Computed values

| Formula | Space group | Case | Method | Remark | Result |
|---|---|---|---|---|---|
| 4H-silicon carbide | - | vacancy–F defect pair (VSi–FC), 4H polytype, charge -2, spin 1/2, on the hexagonal site of Si and the quasi-cubic site of C, about C1 symmetry, nucleus: C with 3 Si at 1.78 to 1.79 Å, 3.35 Å from the atom with the most spin | r²SCAN on HSE06 geometries | - | net spin on the atom (in its Voronoi cell) 0.069 electrons |
| amorphous mixed oxide of indium, gallium and zinc in the atomic proportions 3:1:2 | - | O atom (bonded to 1 In, 1 Ga and 1 Zn; 3.87 Å from the defect) at an O vacancy holding one H (charge +1; as H on metal; the missing O was bonded to 3 In and 1 Zn; nearest metals Zn at 1.7 Å, In at 2.2 Å, In at 2.5 Å, In at 2.6 Å and In at 3.4 Å) | r2SCAN | such values missed their lab check; a learned potential made the glass; includes a lasting rearrangement of the glass | quadrupole coupling C_Q of ¹⁷O -4.78 MHz; field-gradient asymmetry η 0.88 |
| amorphous Ga-Zn-O with Ga:Zn = 2:1 | - | O atom (bonded to 2 Ga and 1 Zn; 2.86 Å from the defect) at an O vacancy holding one H (charge +1; as H on metal; the missing O was bonded to 3 Ga; nearest metals Ga at 1.8 Å, Ga at 2.0 Å, Ga at 2.3 Å, Ga at 3.3 Å and Zn at 3.4 Å) | r2SCAN | not checked against measurements; a learned potential made the glass; without the cell's charged background, about 0.2 eV higher per unit of positive charge; with the core hole its sign may differ | initial-state O 1s binding-energy shift (relative to its element's mean in the defect-free film) 1.01 eV; initial-state O 1s binding-energy shift (relative to the same atom without the defect) 0.31 eV |
| magnesium oxide | Fm3̄m | interstitial B (Bᵢ), lowest-energy structure on the migration pathway | HSE06 | not checked against measurements | isotropic principal value of the elastic dipole (positive if it expands the crystal) (charge +3, Fermi level at the valence band top) 17.4 eV |
| amorphous In-Zn-O with In:Zn = 2:1 | - | In atom (neighbours O at 2.15, 2.15, 2.22, 2.33 and 2.44 Å; H at 1.91 Å; nearest metal Zn at 3.16 Å; 1.91 Å from the defect) at interstitial H (charge -1; as H on metal; nearest metals In at 1.9 Å, In at 2.1 Å, In at 3.6 Å, In at 3.7 Å and In at 3.8 Å) | HSE06 ΔSCF on r²SCAN geometries | not checked against measurements; a learned potential made the glass; usually not the lowest form at this charge; without the cell's charged background, about 0.2 eV higher per unit of positive charge | core-level In 3d binding-energy shift (relative to its element's mean in the defect-free film) 0.03 eV |
| pair of neutral Rb and Te atoms in vacuum | - | minimum-energy electronic state among those found | scalar-relativistic r²SCAN | - | highest occupied orbital energy (1.3 Å apart) -2.85 eV; highest occupied orbital energy (1.4 Å apart) -2.84 eV; highest occupied orbital energy (1.5 Å apart) -2.82 eV; highest occupied orbital energy (1.6 Å apart) -2.82 eV; highest occupied orbital energy (1.8 Å apart) -2.85 eV; highest occupied orbital energy (2 Å apart) -3.24 eV |
| polar orthorhombic (Pca21) Hf₀.₅Zr₀.₅O₂ with Zn on 3.12% of the cation sites and compensating vacancies on 1.56% of the O sites | - | (001) film, equibiaxial strain 0%, one SQS realization, cell contents Zr₁₆Hf₁₅ZnO₆₃ | r²SCAN+rVV10 | - | volume per cation site 33.52 Å³; mean polar displacement of the anions from their fluorite sites 0.272 Å; mean in-plane stress (positive if tensile) 0.0 GPa |
| alpha-cristobalite SiO₂ (101) surface, single silanol coverage 4.9 /nm² | - | reaction O-H* + HfCp(NMe2)3 → O-Hf(NMe2)3* + CpH (first ligand exchange), surface cell area 1.63 nm² | r²SCAN+rVV10 | not checked against measurements; includes a rearrangement after desorption; other bonds change too | desorption energy of the gaseous product -0.61 eV |
| reaction Ru(chd)(CO)* → Ru(CO)* + chd* on Ru(10-11) | - | chd: 1,3-cyclohexadiene | RPBE//rev-vdW-DF2 | this method puts whole depositions too far uphill | reaction energy (each species adsorbed separately) 0.09 eV |
| polar orthorhombic (Pca21) ZrO2 with Sr on 9.38% of the cation sites and compensating vacancies on 4.69% of the O sites | - | stress-free, one quasi-random Zr29Sr3O61 cell | HSE06 | not checked against measurements; the polar phase is strongly distorted | Hill bulk modulus 180 GPa; Hill shear modulus 78 GPa |
| gas-phase dissociation MoO2Cl(NEtMe)⁻ → MoO2(NEtMe)⁻ + Cl | - | - | ωB97M-V//ωB97X-D3(BJ) | not checked against measurements; far from the other functionals | dissociation energy at 0 K 4.40 eV |
| α-Al2O3 | R-3c | interstitial Cu, charge +3, spin 1, about S6 symmetry, nucleus: Cu with 6 O at 1.92 Å, part of the defect and with the most spin | PBEsol on HSE06 geometries | transition-metal guests' couplings missed their lab check; the orbital term is left out, and may be large | axial ⁶³Cu hyperfine coupling b (A∥ = a + 2b) -7.91 MHz |
| a free-standing (0001) film of 9 cation layers cut from layered hexagonal (P63/mmc) AlN | - | indexed on a 3.3 × 3.3 × 4.1 Å cell, bare | r²SCAN+rVV10 | not checked against measurements | mean bond length of N bound to 4 cations (at the surface) 1.95 Å; mean Bader charge of N bound to 4 cations (at the surface) -2.40 e |
| am-In₂O₃ | - | In atom (bonded to 5 O; 3.41 Å from the defect) at interstitial H (charge +1; as a hydroxyl; nearest metals In at 2.6 Å, In at 2.7 Å, In at 2.8 Å, In at 2.9 Å and In at 3.1 Å) | r2SCAN | such values missed their lab check, which had only other elements; a learned potential made the glass | quadrupole coupling C_Q of ¹¹⁵In -142 MHz; field-gradient asymmetry η 0.67 |
| YRe2 | P63/mmc | r2SCAN structure | HSE06 | - | mean Fermi velocity 5.32 ×10⁵ m/s |
| Si₂N₂O in non-crystalline form | - | reaction Si-N + H2O → Si-OH + H-N of one molecule with one Si-N bond, at one 1.75 Å bond picked as typical, with the attacked Si bonded to 1 O and 3 N, and the leaving N to 3 Si at angles of 87° and 134° to the bond, with the molecule beside it, before it reacts | r²SCAN+rVV10 | a learned potential made the glass; other bonds change too | distance from the attacked Si to the leaving N 1.75 Å; distance from the attacked Si to the molecule's O 4.13 Å; distance from the molecule's O to the transferred H 1.09 Å; distance from the leaving N to the transferred H 4.34 Å |
| the transition state of the gas-phase ligand exchange SiH2Cl2 + AlI3 → SiHCl2I + AlHI2 | - | singlet path | ωB97X-D3(BJ) | - | magnitude of the imaginary frequency 116 cm-1; Si-Al distance (additional bond between the two reactants) 3.06 Å; Si-Al Mayer bond order (additional bond between the two reactants) 0.13; total Hirshfeld charge on the first reactant's atoms -0.07 e |
| the reaction TiBr2* → TiBr* + Br* on Si-terminated C49-TiSi2(021) (axes a < c < b) | - | - | optB88-vdW//rev-vdW-DF2 | the same calculation in rev-vdW-DF2 missed its lab check | activation barrier from the adsorbed reactant 0.25 eV |
| amorphous mixed oxide of indium, gallium and zinc in the atomic proportions 2:1:1 | - | O atom (bonded to 2 In, 1 Ga and 1 Zn; 3.88 Å from the defect) at interstitial H (charge -1; as H on metal; nearest metals Zn at 1.6 Å, In at 1.8 Å, In at 3.2 Å, In at 3.4 Å and Ga at 3.5 Å) | HSE06 on r²SCAN geometries | such values missed their lab check; a learned potential made the glass; usually not the lowest form at this charge; includes a lasting rearrangement of the glass | quadrupole coupling C_Q of ¹⁷O -1.43 MHz |
| BuPO3H2 adsorbed on Si(100)-(2×1), with one H on each dimer atom | - | molecular adsorption, coverage 0.42 nm⁻² | r²SCAN+rVV10 | not checked against measurements | adsorption energy (negative if bound) -0.67 eV |
| gaseous WH2(HCOO)Cp | - | - | PBE0-D3(BJ)//ωB97X-D3(BJ) | - | energy of the triplet relative to the singlet 19.7 kJ/mol |
| zinc-blende SiGe | F-43m | Re on Si's site, an ordered alloy, net spin 1 μB at charge 0 and 0 μB at charge -1 | r2SCAN | such values missed their lab check | emission width at 0 K (electron capture at charge 0) 0.08 eV; emission width at 0 K (hole capture at charge -1) 0.07 eV |
| wurtzite GaN with B on 4.17% of the cation sites | - | (0001) film at +3% biaxial strain, one quasi-random Ga46B2N48 cell | r²SCAN+rVV10 | this method missed its lab check | optical permittivity perpendicular to c 5.67; optical permittivity along c 5.59 |
| gaseous Al(vinyl)2⁺ | - | singlet, cation of: divinylaluminium | ωB97X-D3(BJ) | - | zero-point energy 2.309 eV |